Ga12FeTb4 (space group #229) was studied in r2SCAN, for the best-conducting or the mean polarisation, where its energy of the first plasmon for the polarisation of highest conductivity or averaged over polarisations equals 14.47 eV. OsLaSi3 (space group #107) was studied in r2SCAN, for the best-conducting or the mean polarisation (remark: above a zero of ε1 at 0.77 eV that is too damped to count), where its energy of the first plasmon for the polarisation of highest conductivity or averaged over polarisations equals 15.95 eV. Cd4Na3 (space group #71) was studied in r2SCAN+rVV10, for the best-conducting or the mean polarisation, where its energy of the first plasmon for the polarisation of highest conductivity or averaged over polarisations equals 7.87 eV. CrNbGe (space group #189) (wavelength: 633, thickness: 10) was studied in PBEsol, for the best-conducting or the mean polarisation (remark: above a zero of ε1 at 0.28 eV that is too damped to count), where its energy of the first plasmon for the polarisation of highest conductivity or averaged over polarisations equals 7.00 eV. Ni2LaCa (space group #38) was studied in r2SCAN, for the best-conducting or the mean polarisation, where its energy of the first plasmon for the polarisation of highest conductivity or averaged over polarisations equals 10.19 eV. NbZrC2 (space group #141) was studied in r2SCAN, for the best-conducting or the mean polarisation (remark: above a zero of ε1 at 1.67 eV that is too damped to count), where its energy of the first plasmon for the polarisation of highest conductivity or averaged over polarisations equals 16.91 eV. Within r2SCAN, for the best-conducting or the mean polarisation, NdPrSb2 (space group #166) (remark: above a zero of ε1 at 0.47 eV that is too damped to count) is found to have an energy of the first plasmon for the polarisation of highest conductivity or averaged over polarisations of 9.77 eV. Fe5Al2B (space group I4/mcm) was studied in r2SCAN, for the best-conducting or the mean polarisation (remark: above a zero of ε1 at 5.12 eV that is too damped to count), where its energy of the first plasmon for the polarisation of highest conductivity or averaged over polarisations equals 19.93 eV. Ho10In3Bi3 (space group P-62m) was studied in r2SCAN+rVV10, for the best-conducting or the mean polarisation (remark: above a zero of ε1 at 0.13 eV that is too damped to count), where its energy of the first plasmon for the polarisation of highest conductivity or averaged over polarisations equals 13.48 eV. D019 InTi3 was studied in r2SCAN, for the best-conducting or the mean polarisation (remark: above a zero of ε1 at 0.36 eV that is too damped to count), where its energy of the first plasmon for the polarisation of highest conductivity or averaged over polarisations equals 5.60 eV. Within r2SCAN, for the best-conducting or the mean polarisation, Zr2Zn (space group I4/mmm) (remark: above a zero of ε1 at 0.65 eV that is too damped to count) is found to have an energy of the first plasmon for the polarisation of highest conductivity or averaged over polarisations of 15.46 eV. Within r2SCAN+rVV10, for the best-conducting or the mean polarisation, In2Rh2Ba3 (space group #57) (remark: above a zero of ε1 at 4.82 eV that is too damped to count) is found to have an energy of the first plasmon for the polarisation of highest conductivity or averaged over polarisations of 9.59 eV. Within r2SCAN+rVV10, for the best-conducting or the mean polarisation, MgP2 (space group C2/m) (remark: above a zero of ε1 at 2.26 eV that is too damped to count) is found to have an energy of the first plasmon for the polarisation of highest conductivity or averaged over polarisations of 17.03 eV. Cu3Th (space group #63) was studied in r2SCAN, for the best-conducting or the mean polarisation (remark: above a zero of ε1 at 4.75 eV that is too damped to count), where its energy of the first plasmon for the polarisation of highest conductivity or averaged over polarisations equals 13.93 eV. Zr5CuBi3 (space group P63/mcm) was studied in r2SCAN, for the best-conducting or the mean polarisation (remark: above a zero of ε1 at 1.31 eV that is too damped to count), where its energy of the first plasmon for the polarisation of highest conductivity or averaged over polarisations equals 16.95 eV. ZnZr2N (space group #194) was studied in r2SCAN, for the best-conducting or the mean polarisation (remark: above a zero of ε1 at 0.77 eV that is too damped to count), where its energy of the first plasmon for the polarisation of highest conductivity or averaged over polarisations equals 15.10 eV. Bi3Ba6O (space group #36) (wavelength: 633, thickness: 10) was studied in PBEsol, for the best-conducting or the mean polarisation (remark: above a zero of ε1 at 0.63 eV that is too damped to count), where its energy of the first plasmon for the polarisation of highest conductivity or averaged over polarisations equals 8.70 eV. Ru3Ge7 (space group Im-3m) was studied in r2SCAN, for the best-conducting or the mean polarisation (remark: above a zero of ε1 at 1.63 eV that is too damped to count), where its energy of the first plasmon for the polarisation of highest conductivity or averaged over polarisations equals 19.65 eV. Within r2SCAN+rVV10, for the best-conducting or the mean polarisation, ZnFe2 (space group #164) (remark: above a zero of ε1 at 5.23 eV that is too damped to count) is found to have an energy of the first plasmon for the polarisation of highest conductivity or averaged over polarisations of 15.35 eV. AlCaGe2 (space group #164) was studied in r2SCAN, for the best-conducting or the mean polarisation (remark: above a zero of ε1 at 0.35 eV that is too damped to count), where its energy of the first plasmon for the polarisation of highest conductivity or averaged over polarisations equals 14.67 eV. TaTiN (space group #156) was studied in r2SCAN, for the best-conducting or the mean polarisation (remark: above a zero of ε1 at 0.58 eV that is too damped to count), where its energy of the first plasmon for the polarisation of highest conductivity or averaged over polarisations equals 11.31 eV. Within r2SCAN, for the best-conducting or the mean polarisation, ThCr2Si2-type Co2LaSi2 (remark: above a zero of ε1 at 1.59 eV that is too damped to count) is found to have an energy of the first plasmon for the polarisation of highest conductivity or averaged over polarisations of 15.46 eV. FeSc3 (space group #63) was studied in r2SCAN, for the best-conducting or the mean polarisation (remark: above a zero of ε1 at 0.17 eV that is too damped to count), where its energy of the first plasmon for the polarisation of highest conductivity or averaged over polarisations equals 13.31 eV. Within r2SCAN, for the best-conducting or the mean polarisation, SrYCu10 (space group Pmmm) is found to have an energy of the first plasmon for the polarisation of highest conductivity or averaged over polarisations of 7.52 eV.